Crystal; Space group; Case; Functional; Result
ZrWAl6; P4/mmm, tetragonal; -; r²SCAN; theoretical Eg^SOC 0.00 eV
Ga2Al4O9; P-3c1, trigonal; -; r2SCAN with spin–orbit coupling; "spin-splitting energy ΔE (VB) 0.00 meV; spin-splitting parameter α of the valence band 0.00 eV Å; energy separation of the spin-split conduction bands 0.00 meV; SOC-induced spin-splitting parameter α (conduction band) 0.00 eV Å"
Zr5Ga2Se2; Cmce; -; r²SCAN; "average Zr Bader charge 1.23 e; average Ga Bader charge -1.55 e; average Se Bader charge -1.53 e"
Tl3Ac2SbTe6; C2/m; 121Sb Mössbauer spectrum; r2SCAN+rVV10; "antimony isomer shift referenced to InSb -6.80 mm/s; Sb quadrupole interaction eQV_zz 1.89 mm/s; EFG Vzz (Sb) -4.32 ×10²¹ V/m²; asymmetry parameter of the electric field gradient at Sb 0.45"